(101) surface of α-cristobalite SiO₂ with 4.9 Q³ silanols/nm², gain peak (mostly the O-H stretch of weakly hydrogen-bonded OH bonded to Si; the lower in wavenumber of 2 such) in the infrared difference spectrum (after less before, reacting groups only, field normal to the surface, 20 cm-1 line width) of the step O-H* + SiMe3Cl → O-SiMe2Cl* + CH4, A_cell = 1.6 nm² by r2SCAN+rVV10 (remark: not checked against measurements; the product may have lower forms) → gain in integrated IR intensity per cell, taken as that of one line of matching height 55 km/mol